Task: estimate the r2SCAN result for an In atom (neighbours O at 2.01, 2.06, 2.07 and 2.10 Å; nearest metal Zn at 3.25 Å; 4.76 Å from the defect) at an O vacancy (charge +1; the missing O was bonded to 2 In and 1 Ga; nearest metals Ga at 1.7 Å, In at 2.3 Å, In at 2.3 Å, Ga at 3.3 Å and Zn at 3.3 Å) in a-InGaZnO4 at a low density of 4.75 g/cm³ (remark: a learned potential made the glass; this form is never the stable one in HSE06).
Answer: atomic s spin population ρ_s in the PAW sphere 0.007 electrons, l = 1 projected spin population in the atom's PAW augmentation sphere 0.003 electrons and l = 2 spin population in the atom's PAW augmentation sphere 0.001 electrons